Calculated properties

HSE06 run on Li3Lu3Se5S (Cm, no. 8) finished: Debye characteristic temperature from elastic data = 255.9 K